Calculated properties

Q: What does PBEsol give for a P-for-Te substitution (site 4 of 4) in Cd$_5$STe$_4$ in Cm (site fraction 1/12)?
A: The calculated widest gap near the Fermi level is 0.537 eV and the calculated gap between filled and empty levels is 0.000 eV.

Q: What does r2SCAN+D3(BJ)-ATM give for a neutral As-on-Al antisite defect (site 2 of 2) in In$_3$Ga$_2$Al$_3$As$_8$ in P222 (pure-element reservoirs, 32-atom supercell)?
A: The formation energy is 2.70 eV.

Task: estimate the LDA (VWN) result for an As-for-Se substitution in a sheet of Th$_2$S$_2$SeH$_2$ (site fraction 1/4).
Answer: net spin moment of the cell 1 μB and largest spin moment on one atom 0.257 μB

Task: estimate the r2SCAN+D3(BJ) result for a neutral S vacancy in GaAlSeS in P-3m1 (pure-element reservoirs, 32-atom supercell) (remark: doubtful: the cell, or its vacuum, may be too small for this result).
Answer: formation energy 3.27 eV

Task: estimate the PBEsol result for neutral interstitial vanadium in Ca$_2$VN$_3$ in Cmc2$_1$ (cell size N$_{atoms}$ = 36).
Answer: net spin moment of the cell 1 μB and largest spin moment on one atom 0.377 μB

Task: estimate the r2SCAN result for a (0001)-oriented surface of Mo$_2$Cr in P-3m1 (13.2 Å thin film).
Answer: density of states within about 0.2 eV of the Fermi level 0.856 states/eV per atom

Task: estimate the HSE06 result for a neutral Cu vacancy (next to 3 Ag and 9 Cu) in Ag$_3$Cu$_2$Al$_3$ in P3m1 (pure-element reservoirs, 32-atom supercell) (remark: doubtful: it includes the strain energy of another functional's geometry).
Answer: formation energy 0.74 eV

Task: estimate the HSE06+BSE result for SrO$_2$ in Pnma.
Answer: binding energy of the lowest direct exciton 2.827 eV

Q: What does PBEsol+SOC give for a N-for-O substitution (2-fold site) in SbTaO$_4$ in Pnna (dopant: N, 6.25%)?
A: The calculated gap between filled and empty levels is 0.312 eV.

Q: What does PBEsol give for AuSnSb in F-43m?
A: The density of states within about 0.4 eV of the Fermi level is 0.374 states/eV per atom.

Task: estimate the r2SCAN result for SrB$_2$S$_4$ in R-3.
Answer: calculated widest gap near the Fermi level 3.241 eV and calculated gap between filled and empty levels 3.241 eV

Task: estimate the SOGGA result for the (110) surface of Hf3Zr2C2N3 in I4mm (9.1 Å film).
Answer: work function 2.69 eV

Task: estimate the r2SCAN result for MnCo$_2$NiPt$_4$ in Fmm2.
Answer: magnetic moment 1.30 μB per atom

Q: What does r2SCAN+rVV10 give for Pb$_7$S$_3$Se$_4$ in Cm?
A: The calculated widest gap near the Fermi level is 0.619 eV and the calculated gap between filled and empty levels is 0.619 eV.

Task: estimate the PBEsol result for Li$_2$AgAsSe$_2$S$_2$ in Fmm2.
Answer: density 3.986 g/cm³, mean distance to the nearest neighbour 2.323 Å, lattice constant a 7.950 Å, lattice constant b 8.177 Å, mean distance from S to its 4 nearest neighbours 2.369 Å and mean distance from Se to its 4 nearest neighbours 2.491 Å

Q: What does HISS give for a (100)-oriented surface of K$_2$NaNbSe$_4$ in I-42m (8.0 Å thin film) (remark: doubtful: the cells may differ in a second way, such as a distortion that only some of them made, so their differences needn't come from the stated change)?
A: The calculated smallest direct gap is 2.954 eV.

Task: estimate the LDA result for a Sb-for-Mg substitution in Li$_2$MgCl$_4$ in Cmmm (site fraction 1/4) (remark: doubtful: it includes the strain energy of another functional's geometry).
Answer: substitution energy 5.60 eV

Task: estimate the OFR2 result for a Sn-for-Ta substitution in trirutile-type NiTa$_2$O$_6$ (site fraction 1/8).
Answer: net spin moment of the cell 7 μB and largest spin moment on one atom 1.598 μB

Task: estimate the GW (G0W0@HSE06) result for an O-for-F substitution (next to 8 F, 1 La, 1 Na and 2 Sr) in NaSrLaF$_6$ in P3 (dopant: O, 5.56%).
Answer: calculated gap between filled and empty levels 6.258 eV

Q: What does r2SCAN+SOC give for an In-for-Au substitution (next to 8 Au and 4 Cu) in Au$_4$Cu in I4/mmm (site fraction 1/20) (remark: doubtful: the k-mesh, or the interpolation on it, may be too coarse)?
A: The density of states within about 0.4 eV of the Fermi level is 0.279 states/eV per atom.

Task: estimate the r2SCAN+rVV10 result for a neutral F vacancy (2-fold site) in CsPb$_2$F$_5$ in I4/mmm (cell size N$_{atoms}$ = 32).
Answer: calculated widest gap near the Fermi level 1.897 eV and calculated gap between filled and empty levels 0.943 eV

Q: What does HSE06+D3(BJ) give for a neutral Se-on-Te antisite defect (next to 1 Ga and 2 In) in InGa$_7$Te$_2$Se$_6$ in P1 (pure-element reservoirs, 32-atom supercell) (remark: doubtful: it includes the strain energy of another functional's geometry)?
A: The formation energy is -0.54 eV.

Q: What does PET-OMat-S (machine-learned potential) give for a neutral Cu vacancy (next to 3 Ag and 9 Cu) in CoAgCu$_3$ in R3m (pure-element reservoirs, 35-atom supercell)?
A: The formation energy is 0.96 eV.

Task: estimate the PBEsol result for neutral interstitial Si in Y$_8$SiTe$_3$Se$_3$ in R-3m (pure-element reservoirs, 30-atom supercell).
Answer: formation energy -2.36 eV

Task: estimate the r2SCAN result for Cs2SO3 in P-3m1.
Answer: hole mass (harmonic mean over directions) 2.349 m_e

Q: What does SOGGA give for a Co-for-Cu substitution (site 1 of 2) in Pt$_3$Cu$_4$ in R3 (site fraction 1/16)?
A: The density of states within about 0.4 eV of the Fermi level is 0.762 states/eV per atom, the spin polarisation near the Fermi level is -12.94 %, the net spin moment of the cell is 2.651 μB and the largest spin moment on one atom is 1.750 μB.

Q: What does PET-OMat-S (machine-learned potential) give for a (10-10)-oriented surface of Mn$_3$Sn in P6$_3$/mmc (4.6 Å thin film)?
A: The surface energy is 1.07 J/m².

Task: estimate the r2SCAN+rVV10 result for a neutral Ta vacancy in K3TiTa2O9 in P-3m1 (30-atom cell, from the pure elements) (remark: doubtful: the cell, or its vacuum, may be too small for this result).
Answer: formation energy 19.32 eV

Task: estimate the v2-sregTM result for a (100)-oriented surface of AuAg in Pmma (11.9 Å thin film).
Answer: work function 4.84 eV

Task: estimate the PET-OMat-S (machine-learned potential) result for Cr$_2$Co$_2$NiPt$_3$ in Fmmm.
Answer: volume 13.1 Å³ per atom

Task: estimate the PET-MAD-S 1.6 (machine-learned potential) result for a W-for-Mo substitution in MoAl$_{12}$ in Im-3 (site fraction 1/4).
Answer: substitution energy 0.41 eV

Task: estimate the PBEsol result for the (010) surface of Ca2Ir2InSn3 in Cm (8.7 Å film).
Answer: density of states within about 0.2 eV of the Fermi level 0.554 states/eV per atom